DFT results

[HSE06+D3(BJ)] WSeCl4 (space group P-1), on the lattice of WSCl4: softest optical mode frequency at q = 0 (negative if unstable) = 42.77 cm^-1
[r2SCAN+SOC] Ba2Zn2BiSbF2 (space group P4mm, tetragonal): atomic volume = 24.6 Å^3/atom
[r2SCAN] ScSb (scandium monoantimonide) (space group P6_3/mmc, hexagonal), at 1 GPa: electronic density of states near the Fermi level (within about 0.2 eV) = 0.189 states/eV per atom, average band velocity magnitude at E_F = 4.983 10⁵ m/s, Drude ħω_p (rms average over x, y and z) = 2.307 eV, Drude plasma frequency for light polarized in the basal plane = 2.442 eV, intraband plasma energy for polarisation parallel to the c axis = 2.009 eV, directionally averaged resistivity–mean free path product = 54.36 10⁻¹⁶ Ω m²
[PET-MAD-S 1.6 (machine-learned potential)] intermetallic SrCu2Al (space group R-3m, rhombohedral): atomic volume = 21.3 Å^3/atom
[r2SCAN+D3(BJ)] SiTe (silicon monotelluride) (space group Cmc2_1, orthorhombic), -3% biaxial strain parallel to (010): atomic volume = 27.6 Å^3/atom
[r2SCAN-L] intermetallic TiPt8 (space group I4/mmm, tetragonal): electronic density of states near the Fermi level (within about 0.2 eV) = 0.955 states/eV per atom
[vdW-DF-cx] YCo2P2 (space group I4/mmm), -0.8% biaxial strain in the (100) plane: magnetic moment = 0.26 Bohr magnetons per atom
[PBEsol] LuNi2B2C (lutetium nickel borocarbide) (space group I4/mmm, tetragonal), uniaxial [001] strain of +0.5%: atomic volume = 10.3 Å^3/atom